DFT results

Q: What does r²SCAN give for Ca2OS (Pmmn)?
A: The cell volume per atom is 19.3 Å³ per atom.

Task: estimate the PBEsol result for Fe2Sb3 (R-3c).
Answer: net magnetization 0.18 μ_B/atom

Task: estimate the PBEsol result for a neutral Se-on-Te antisite (site 2 of 3) in Zn6S2SeTe3 (Cm) (36-atom cell, from the pure elements).
Answer: formation enthalpy -0.58 eV

Task: estimate the HSE06 result for the (10-10) facet of CuPtF6 (R-3) (7.2 Å thick film).
Answer: computed energy gap 0.75 eV